Calculations on Si-doped monoclinic Hf0.25Zr0.75O2 (P21/c) with 3.12% of cation sites substituted (stress-free, one quasi-random Zr24Hf7SiO64 cell) with DFT-HSE06 (remark: not checked against measurements) yield a shortest axis of the pseudocubic unit cell of 5.158 Å, a bpc (apc ≤ bpc ≤ cpc) of 5.164 Å and a largest pseudocubic lattice parameter of 5.338 Å.

With HISS, we obtain for Zn-on-Hf substitutional defect near the amorphous HfO2/amorphous In3GaZn2O8 heterointerface (5.4 Å into the amorphous HfO2 from interface 1, at a site bonded to 6 O) (remark: one site in one model; a metastable level in HSE06; the same calculation in HSE06 missed its lab check) a defect level (-1/-2) above EV of a-In3GaZn2O8 of 1.23 eV.

With DFT-HSE06, we obtain for a defect pair of substitutional La on the Zr site and substitutional Al on the Zr site in ordered Hf0.5Zr0.5O2 in Pc (an ordered alloy, in its lowest form at each charge) (remark: not checked against measurements) a lowest of the three principal elastic dipole components, charge -2, Fermi level pinned to the VBM (positive = lattice dilation) of 2.5 eV, an intermediate principal double-force moment of the defect (elastic dipole, positive = expansive), charge -2, Fermi level at the top of the valence band of 13.1 eV and a highest elastic dipole principal value for the defect with charge -2, Fermi level at the top of the valence band (expansion positive) of 23.5 eV.

With DFT-HSE06, we obtain for Co on B's site in BN in F-43m (charge -1, spin 3/2, about Td symmetry, nucleus: N with 3 B at 1.50 Å and 1 Co at 1.82 Å, 1.82 Å from the atom with the most spin, mean of 4 alike) a ¹⁴N Fermi contact hyperfine constant of 1.74 MHz, a dipolar hyperfine coupling T of ¹⁴N (A∥ = A_iso + 2T) of 1.59 MHz, a quadrupolar coupling constant CQ for nitrogen-14 of -2.18 MHz, a quadrupolar asymmetry parameter ηQ of 0.00, an atomic spin population (Voronoi partitioning) of 0.084 electrons and a l = 0 projected spin population in the atom's PAW sphere of 0.002 electrons.

With rev-vdW-DF2, we obtain for a bilayer of HfSSe (S-Hf-Se from the bottom) on HfSSe (Se-Hf-S from the bottom) in AcB CbA stacking (sites lettered from the bottom, anions in capitals) (remark: not checked against measurements) a valence band edge referenced to the upper vacuum level of -5.892 eV and an E_CBM w.r.t. the vacuum above the top surface of -5.361 eV.

With LAK ΔSCF on r²SCAN geometries, we obtain for an O atom (neighbours Ga at 1.83 Å (which has 4 O), Zn at 2.03 Å (4 O), Zn at 2.03 Å (4 O), Zn at 2.11 Å (5 O)) in amorphous oxide of Ga and Zn in the atomic ratio 1:2 (defect-free, quenched sample 3) (remark: not checked against measurements; a learned potential made the glass) an O 1s core-level shift (CLS) from the mean O binding energy in the pristine film of 0.22 eV.

With r²SCAN+rVV10, we obtain for the reaction Te-O + NH3 → Te-NH2 + H-O of one molecule with one Te-O bond in a-TeO2 (at one 1.95 Å bond picked for a low transition state, with the attacked Te bonded to 4 O, and the leaving O to 2 Te at an angle of 134° to the bond) (remark: a learned potential made the glass) a calculated electronic gap of the cell at k = 0 before the gas molecule enters of 3.04 eV, a calculated HOMO–LUMO gap of the reactant-complex cell at Γ of 2.99 eV and a calculated supercell band gap at Γ in the product state of 2.81 eV.

With DFT-r2SCAN, we obtain for Ga on Si's site next to interstitial Na in α-quartz SiO2 in P3221 (charge 0) a net Bader charge of one oxygen atom located 3.3 Å from the centre of the defect of -1.64 e, a net Bader charge of one oxygen atom located 3.4 Å from the centre of the defect of -1.64 e, an O Bader charge averaged over 2 atoms located 3.5 Å from the center of the defect of -1.64 e, a net Bader charge of one silicon atom located 3.5 Å from the centre of the defect of 3.25 e, a net Bader charge of one silicon atom located 3.9 Å from the centre of the defect of 3.25 e and a net Bader charge of one silicon atom located 4.1 Å from the centre of the defect of 3.26 e.

Calculations on the etch step *RuCl2 + *Cl → RuCl3(g) (the Ru is an adatom, and takes Cl from the terrace) on RuAl(110) with 4.0 Cl per nm² on its terrace (1.00 nm² cell) with r²SCAN+rVV10 (remark: its electronic state is in doubt; r2SCAN+rVV10's magnetism here may be an artefact; the open-shell product is less sure) yield a ZPE correction to the reaction energy toward the non-interacting products of -0.04 eV.

Calculations on an O atom (neighbours Zn at 1.89 Å (which has 3 O), Zn at 1.95 Å (4 O), Zn at 2.10 Å (5 O), In at 2.19 Å (5 O)) in amorphous In-Zn oxide (In:Zn = 1:5) (defect-free, quenched sample 6) with DFT-r2SCAN (remark: not checked against measurements; a learned potential made the glass) yield an initial-state O 1s core-level shift (CLS) from the mean O binding energy in the defect-free film of 0.04 eV.

With ωB97M-V//r²SCAN+rVV10, we obtain for the reaction BCl2* + H* → BCl* + HCl(g) (elimination from an adsorbed fragment; the group's Cl leaves with the other site's H, and its B atom bonds to that site) at neighbouring atoms of two dimers in one row (Ge-BCl2 and Ge-H) on otherwise hydrogen-terminated Ge(001) 2x1 surface (2.56 nm² cell) (remark: not checked against measurements) a reaction energy with products at infinite separation of 2.54 eV, a ΔEr to the adsorbed product state, prior to desorption of 2.35 eV and an E_des (product) of 0.19 eV.

Calculations on the vapor-phase ligand metathesis of Al(CH3)2Cl with SiH2I2 giving Al(CH3)ClI and SiH2ICH3 with ωB97X-D3(BJ) yield a r(Al–I) for the bond formed in the first product of 2.44 Å, a Mayer bond index for the Al-I bond formed in the first product of 1.22 and a q_Hirshfeld(Al) in product 1 of 0.50 e.

With PBE0-D3(BJ)/SMD//B3LYP-D4 with no outer waters, we obtain for the aqueous conversion of [Hg(C6H5N3)(H2O)5]²⁺ (distorted octahedral, singlet, ligand bound by 1 ring N, protonated at ring N) to [Hg(C6H5N3)(H2O)3]²⁺ (seesaw, singlet, ligand bound by 1 ring N, protonated at ring N) (balanced by liquid water; ligand, in any protonation state: benzotriazole) (remark: not checked against measurements) a standard Gibbs free energy change at 25 °C of -6.8 kJ/mol.

With HSE06 (partly with r²SCAN force constants) + T-matrix and Boltzmann transport, we obtain for F on C's site in 3C-SiC in F-43m (charge +2, 1 unpaired electron, no free-carrier scattering) (remark: the same calculation in r2SCAN missed its lab check on dopants that give free carriers; the defect's scattering is probably a little low; leaves out scattering by the defect's spin or reorientation; may not be converged in the phonon mesh; from a small supercell, whose images affect the defect strongly; rough, as an atom is too loosely held to be harmonic) a phonon thermal conductivity at 300 K and a defect density of 1 × 10¹⁷ cm⁻³ of 539 W/mK, a kL (300 K, defect conc. 1e18 cm⁻³) of 519 W/mK, a κph (T = 300 K, n_def = 1 × 10¹⁹ cm⁻³) of 413 W/mK and a lattice contribution to the thermal conductivity at 300 K with 1 × 10²⁰ defects per cm³ of 184 W/mK.

Calculations on a surface Ga atom (bonded to 3 As, and to O of the adsorbate; 0.5 Å below the adsorbate-free surface's top heavy atom) beside intact adsorbed O3 on bare In0.5Ga0.5As(110) (coverage 0.69 per nm²) with HSE06 ΔSCF on r²SCAN+rVV10 geometries (remark: its lab check passed, but had no case like this; the alloy is an ordered stand-in; at best metastable, as a reacted form is lower) yield a ΔBE(Ga 2p3/2) vs. the substrate peak of -0.51 eV.

Calculations on the [Pd(C2H8N2)2]2+ cation in aqueous media (square planar, singlet, ligand bound by 4 amine N; ligand, in any protonation state: ethylenediamine) with ωB97M-V/SMD//B3LYP-D4 with no outer waters yield a Wiberg index of the palladium–amine nitrogen bond of 0.38.

Calculations on interstitial H in amorphous In-Y oxide (In:Y = 5:1) (mean over sites) with DD-PBE0 + transition-state theory with r²SCAN prefactors (remark: a learned potential made the glass; not checked against measurements; leaves out hops that are too fast for the theory, which lowers the mean) yield a log10 proton-transfer rate constant (s⁻¹) at 400 °C, O–H···O → O···H–O, lowest-barrier hop, q = +1 of 8.1.

Calculations on the removal of one surface atom as SrCl2(g) on hydroxylated, reconstructed tetragonal SrTiO3(001) with a SrO termination, twofold Sr-bridging OH and lattice OH, following replacement of 1.7 OH per nm² by Cl (1.21 nm² cell) with r²SCAN+rVV10 (remark: not checked against measurements; an upper bound) yield an energy cost of removal at the easiest site found, with any ligands abstracted from the surface of 4.81 eV.

Calculations on loss of a C atom from CCO* to the Ir(100) surface, leaving CO* + C* with r²SCAN+rVV10//rev-vdW-DF2 (remark: not checked against measurements) yield an energy of reaction with all species adsorbed separately of -1.12 eV.

With DFT-HSE06, we obtain for substitutional P on the N site in 2H-aluminum nitride (net spin 1 μB at charge +1 and 0 μB at charge 0) (remark: such values missed their lab check) an energy released on relaxing charge state +1 from the equilibrium geometry of charge state 0 to its own of 0.68 eV, a Huang–Rhys factor in charge state +1, starting from the geometry of charge state 0 of 13, an energy of the effective phonon mode at charge +1, 1D configuration coordinate for the +1/0 transition of 42 meV, an energy released on relaxing charge state 0 from the equilibrium geometry of charge state +1 to its own of 0.83 eV, a Huang–Rhys factor in charge state 0, starting from the geometry of charge state +1 of 14 and an energy of the effective phonon mode at charge 0, 1D configuration coordinate for the +1/0 transition of 53 meV.

With rev-vdW-DF2 on r²SCAN+rVV10 geometries, we obtain for the reaction Sn-O + NH3 → Sn-NH2 + H-O of one molecule with one Sn-O bond in a-SnO2 (at one 2.07 Å bond picked as typical, with the attacked Sn bonded to 5 O, and the leaving O to 3 Sn at angles of 113° and 128° to the bond) (remark: barely checked against measurements; a learned potential made the glass; other bonds change too; probably about 0.2 eV too low, to judge by coupled cluster on molecules; the search is unsure in glasses with a metal; the attacked bond doesn't fully break; includes a lasting rearrangement of the glass) a reaction barrier measured from the free molecule and the empty glass of 3.53 eV.

Calculations on a defect pair of substitutional Na on the Mg site and substitutional B on the Mg site in MgO (magnesium oxide) in Fm-3m (charge -1, spin 1/2, about Cs symmetry, nucleus: O with 1 B at 1.52 Å, 4 Mg at 2.08 to 2.44 Å and 1 Na at 2.19 Å, 1.52 Å from the atom with the most spin, mean of 2 alike) with DFT-HSE06 yield an isotropic part of the ¹⁷O hyperfine tensor of -61.4 MHz, an anisotropic ¹⁷O hyperfine coupling constant b (A∥ = a + 2b) of -5.94 MHz, an electric quadrupole interaction constant eQV_zz/h of O-17 of -4.89 MHz, a quadrupolar asymmetry parameter ηQ of 0.37, an atomic spin population (Voronoi partitioning) of 0.043 electrons and a l = 0 projected spin population in the atom's PAW sphere of 0.006 electrons.

Calculations on an O atom (bonded to 2 In, 1 Ga and 1 Zn; 3.31 Å from the defect) at an O vacancy (charge +2; the missing O was bonded to 1 Ga and 2 Zn; nearest metals Zn at 2.0 Å, Ga at 2.4 Å, Zn at 2.7 Å, Zn at 2.8 Å and Ga at 3.3 Å) in a-In–Ga–Zn–O with cation ratio In:Ga:Zn = 2:1:3 with DFT-r2SCAN (remark: not checked against measurements; a learned potential made the glass; includes a lasting rearrangement of the glass; without the cell's charged background, about 0.2 eV higher per unit of positive charge; with the core hole its sign may differ) yield an initial-state O 1s core-level shift (CLS) from the mean O binding energy in the defect-free film of -0.01 eV and an O 1s BE shift (initial state only, same atom, defective minus pristine) of -0.42 eV.

Calculations on the reaction CH3N(CH3)CH2CHN(CH3)CH3* → CH3N(CH3)CHCH2* + N(CH3)2* on Ni/Si-terminated NiSi(010) (axes b < a < c) with harmonic transition-state theory on r²SCAN+rVV10//rev-vdW-DF2 (remark: the same calculation in rev-vdW-DF2 missed its lab check on barriers) yield a log10 kf(200 °C) in s⁻¹ of 1.0, a log10 kf(300 °C) in s⁻¹ of 3.3, a log10 kf(400 °C) in s⁻¹ of 5.0 and a lg(k_rev/s⁻¹) at 300 °C, site-normalised, unit coverages of -6.5.